orthorhombic RbAuO2 (space group Cmcm) | MACE-MPA-0 (machine-learned potential) | formation energy from the elements -0.9 eV per atom